DFT results

Crystal  Symmetry  System  Functional  Remark  Result  experiment
Cu₂Co  Fm3̄m, #225  (3 1 1)-oriented surface, film thickness 4.9 Å  r2SCAN  -  density of states within about 0.2 eV of the Fermi energy 0.464 states/eV per atom; spin polarization near the Fermi level -41.75 %; maximum spin magnetic moment on a single atom 2.016 μB  -
IrMn₃  -  film, in (0001) orientation,, thickness ≈ 8 Å, Mg substituted for the outermost Mn  PBE  -  density of states within about 0.2 eV of the Fermi energy 0.939 states/eV per atom  -
BaAu5  P6/mmm  -  LDA  -  density of states within about 0.4 eV of the Fermi energy 0.384 states/eV per atom  -
simple cubic Ge  Pm-3m  Si substituting for Ge, 1 in 32  SevenNet-l3i5 (machine-learned potential)  -  substitution energy 0.36 eV  -
polar orthorhombic ZrO₂  -  (0 1 0)-oriented surface, film thickness 15.3 Å  LDA  doubtful: it includes the strain energy of another functional's geometry  surface energy σ 2.03 J/m²  ZrO2 (monoclinic, P21/c): mean surface energy = 2.9 J/m² (surface enthalpy, hydrated surface, averaged over facets, calorimetry on nanoparticles)
SnZrS₄  C2/m, #12  freestanding sheet, layer count 1  rev-vdW-DF2  -  average nearest-neighbor distance 2.566 Å; thickness d from the bottommost to the topmost atom 2.948 Å; unit cell dimension a 3.660 Å; unit-cell parameter b 6.421 Å  -
LaCsAsCl  R3m, #160  -  HSE06@PBE  -  calculated largest energy gap near the Fermi level 2.569 eV; calculated gap between the highest occupied and lowest unoccupied levels 2.569 eV  -
CdAg₂Li  P4/mmm, #123  (1 1 0)-oriented surface, film thickness 4.5 Å  PET-MAD-S 1.6 (machine-learned potential)  -  surface energy σ 0.70 J/m²  -